First-principles data

compound  space group  system  method  remark  result
amorphous HfO$_{2}$ with 6.7 OH per nm², then with OH replaced by Br at 6.7 per nm²  -  recoil ejection of HfBr3 from the surface, E$_{kick}$ = 10.58 eV away from the surface along its normal, on HfBr$_{3}$ as a whole incl. bridging ligands, single run, 2 Hf-O and 1 Br-Hf anchoring bonds, Hf 2.07 Å below the topmost atom, 1.19 nm² cell, 0 K, fragment tracked as kicked atoms with attached ligands, dissociated ones removed  r2SCAN molecular dynamics  a learned potential made the glass  Δz of the departing fragment at 236.04 fs 3.53 Å; Δz of the departing fragment at 281.03 fs 4.01 Å
amorphous In-Ga oxide (In:Ga = 1:1)  -  metal atom (of those within 4 Å) whose 1s level changes most at an O vacancy (charge +2)  r2SCAN ΔSCF  not checked against measurements; a learned potential made the glass; some sites aren't minima in HSE06; some sites include a lasting rearrangement of the glass  1σ of the In 3d CLS (N = 27 sites with In as that atom) 0.36 eV
SnSSe (Se-Sn-S from the bottom) on SnS$_{2}$ bilayer midway between AbC AbC and AbC BcA stacking  -  stacking written from the bottom layer up, anion sites capitalized, lattice mismatch fully accommodated by strain  HSE06-D3(BJ) on r2SCAN+rVV10 geometries  not checked against measurements  potential step ΔV (upper minus lower vacuum) -300.6 mV
ferroelectric lithium tantalate  R3c  Li-site Sc  HSE  this charge state isn't settled  d$_{NN}$(Sc–O) at q = +2 2.04 Å; Sc displacement from the ideal lattice site, charge state +2 0.02 Å
α-cristobalite SiO$_{2}$(101) with 4.9 Q³ silanols/nm²  -  N atom (in CH5GaN; bonded to 2 H and Ga; accepting an H bond from O) of the adsorbed product of the step O-GaMe2* + NH3 → O-GaMe(NH2)* + CH4 (earlier: GaMe3 binds at O-H and loses Me as CH4), at a coverage of 0.61/nm²  r2SCAN ΔSCF on r2SCAN+rVV10 geometries  not checked against measurements; the product may have lower forms  ΔBE(N 1s) vs. gas-phase NH$_{3}$ (reference N bonded to 3 H) -1.06 eV; N 1s binding-energy shift excluding final-state relaxation, relative to N coordinated to 3 H in gaseous NH$_{3}$ 1.01 eV; N 1s BE shift due to final-state effects, referenced to N with 3 bonded H neighbors in NH$_{3}$ vapor -2.07 eV
cubic yttria  Ia$\bar{3}$  vacancy–N complex (V$_{\mathrm{Y}}$–N$_{\mathrm{O}}$), charge +1, C1 symmetry, local vibrational mode: the 2nd highest of 3 found about its light atoms, an asymmetric O-N-O stretch  HSE06 at r2SCAN's lattice  its lab check passed, but had no case like this; the defect has a further local mode, which wasn't calculated  vibrational frequency in the harmonic approximation 954 cm⁻¹
ZrO$_{2}$, tetragonal, S.G. P42/nmc, cation sites 3.12% Si and 3.12% Ce  -  fully relaxed Zr$_{30}$SiCeO$_{64}$ supercell, one special quasi-random structure  HSE06 on r2SCAN+rVV10 geometries  not checked against measurements  calculated band gap E$_{g}$ (counting any defect levels) 4.18 eV
wz-AlN:Li,Si with 2.08% Li and 4.17% Si as percentages of all cation sites  -  zero external stress, single Al$_{45}$Si$_{2}$LiN$_{48}$ SQS cell, concerted ferroelectric switching via layered hexagonal geometry  HSE06 on r2SCAN+rVV10 geometries  -  calculated band gap E$_{g}$ (at the transition state) 4.58 eV
the aqueous cleavage of the Al-N bond of Al(OH)2(H2O)-NHAl(OH)2(H2O) (a cluster model of AlN) by oxalic acid  -  3 further explicit waters, etchant at 1 mol/L, a path on which the metal first binds the new group  r2SCAN-D4/SMD//B3LYP-D4  this method missed its lab check; the metal has fewer neighbors than in many solids, so may react far more easily than its film; the metal may hold too few waters; ωB97M-V's barriers on metals are below measured ones; forms with a further bridge, which can be much lower, were left out  maximum Gibbs energy rise from the reactants or any minimum to a later transition state at 25 °C 68.5 kJ mol⁻¹; log10 of the per-bond transition state theory rate in s⁻¹ at 25 °C in 1 M etchant 0.8
O_i in a-In-Zn-O (In:Zn = 5:1)  -  site hosting a peroxo group at defect charge 0, one O having In neighbors at 2.26 and 2.33 Å, its partner Zn at 2.06 Å and In at 2.29 and 2.36 Å  HSE  a learned potential made the glass; not checked against measurements, and a related check on crystals missed; a single hole may be bound too weakly; one site in one model; includes a lasting rearrangement of the glass; a lower form of another sort isn't counted  (−2/−1) level's depth below the conduction band minimum 0.94 eV; (−2/−1) level relative to the valence band maximum 0.82 eV
first transition state in the aqueous oxidation of the Si-C bond of Si(OH)2F-CH2SiH3 (a cluster model of SiC or SiCO) by peracetic acid  -  3 further explicit waters, etchant at 1 mol/L, multistep oxidation; at this point: Si-O forms and H transfer  B3LYP-D4/C-PCM  -  Si–C(leaving group) distance 1.859 Å; magnitude of the imaginary wavenumber 417 cm⁻¹; bond-forming Si–O distance 2.133 Å; angle of the bond being formed to the leaving-group bond 83 °
reaction Ti(N(CH3)2)3(Cp)* → Ti(cyclo[CCHCHCHCH])(N(CH3)2)3* + H* on Si-terminated C54-TiSi2(111)  -  -  harmonic transition-state theory on rev-vdW-DF2  this method missed its lab check on barriers; the surface itself rearranges  log10 of the reverse rate constant in s⁻¹ at 300 °C, per site at unit coverages 4.2